Simulation summary

When a surface Zn atom (bonded to 4 O; 1.3 Å below the adsorbate-free surface's top heavy atom; Zn-O 1.97 to 2.08 Å; one of 2 alike) beside reacted SiH4 (split into SiH3 (on O) and H (on Zn)) on hydroxylated w-ZnO(0001) with a bridging OH coverage of 5.6 nm⁻² (0.92 nm⁻² coverage) is calculated with r²SCAN ΔSCF on r²SCAN+rVV10 geometries (remark: its lab check passed, but had no case like this; the slab has an unscreened polarization field; the slab's own field lowers the top's lines by roughly 0.2 eV against the substrate's; its calibration, in a metal, may not carry over; other products may be lower), the core-level Zn 2p3/2 binding energy (from the vacuum level of the adsorbate-free surface, calibrated to one measured line) is 1024.67 eV.